First-principles data

* LiAgF2 (space group P3m1), Ni_Ag, 1 in 9: DFT (PBE) length of lattice vector a 3.158 Å, unit-cell edge length c 6.198 Å, mean distance between the dopant and its 4 nearest neighbours 2.007 Å, relative change in volume per atom -0.264 %